| compound | system | theory | remark | result |
|---|---|---|---|---|
| sudburyite (PdSb) | relaxed using the r2SCAN functional | r²SCAN + spin-orbit coupling + Boltzmann transport with a constant mean free path | the same calculation in r2SCAN missed its lab check | ordinary weak-field Hall coefficient at 295 K (negative if electron-like) (field along a) -0.256 ×10⁻¹⁰ m³/C; ordinary weak-field Hall coefficient at 295 K (negative if electron-like) (field along c) -2.18 ×10⁻¹⁰ m³/C; ordinary weak-field Hall coefficient at 295 K (negative if electron-like) (averaged over directions) -0.898 ×10⁻¹⁰ m³/C |
| the gas-phase dissociative electron attachment e⁻ + AsH2(OEt) → AsH2 + OEt⁻ | - | B2GP-PLYP-D3(BJ)//ωB97X-D3(BJ) | not checked against measurements | thermochemical threshold energy at 0 K 1.24 eV |